DFT (PBEsol) predicts that the (110) face of V8Ru [I4/mmm] (film 12.6 angstroms in thickness) has a density of states within about 0.2 eV of the Fermi level of 1.262 states/eV per atom. DFT (LDA) gives a (100) film of VGeSb (about 7 Å thick (on the ordered crystal's own axes), with Ta for the outermost V) a density of states within about 0.2 eV of the Fermi level of 0.823 states/eV per atom. SevenNet-l3i5 (machine-learned potential) predicts that Bi substituting for Ca in CaAg2Se2 [P-3m1] (1 in 6) has a substitution energy of 3.76 eV. hybrid DFT (HSE06) gives a film with its surfaces parallel to the (001) planes of Sc2NiAl4Si2 (ca. 9 Å thick, in the ordered crystal's own setting, outermost Sc sites occupied by Mg) a calculated band gap of 0.00 eV. AM05 predicts that Co incorporated on the Pt sublattice in moncheite (PtTe2) (1 of 9 replaced) has a density of states within about 0.4 eV of the Fermi level of 0.371 states/eV per atom. DFT (LDA) gives Pt2ZnGe2 [P-3m1] a density of states within about 0.2 eV of the Fermi level of 0.419 states/eV per atom. hybrid DFT (HSE06) gives HAlSO5 [C2/c] a calculated widest gap near the Fermi level of 7.929 eV and a calculated gap between filled and empty levels of 7.929 eV. DFT (r2SCAN) predicts that a film with its surfaces parallel to the (100) planes of Ti2PtNi2 (ca. 10 Å thick, in the ordered crystal's own setting, outermost Ni sites occupied by Pd) has a calculated band gap of 0.00 eV. HISS gives Ge incorporated on the Sb sublattice in SbSeCl [R-3m] (1 of 8 replaced) a calculated widest gap near the Fermi level of 0.539 eV, a calculated gap between filled and empty levels of 0.361 eV, a net spin moment of the cell of 1 μB and a largest spin moment on one atom of 0.205 μB. PET-OMat-S+D3(BJ) (machine-learned potential) predicts that Ti2PtS4Se2 [Cm] has a shear modulus (Hill average) of 27.94 GPa, a Young's modulus (Hill average) of 68.89 GPa, a highest zone-centre vibration of the computed cell of 406.0 cm⁻¹ and a Poisson's ratio (Hill average) of 0.233. MVS predicts that L21 MnCo2Ge has a density of states within about 0.4 eV of the Fermi level of 0.535 states/eV per atom, a spin polarisation near the Fermi level of -1.09 % and a largest spin moment on one atom of 3.318 μB. Experimentally, it has an ordered moment of 3.61 μB (for Mn, spin moment, neutron scattering). r²SCAN+SOC predicts that NbWIrO9 [P3] has a density of states within about 0.4 eV of the Fermi level of 0.321 states/eV per atom.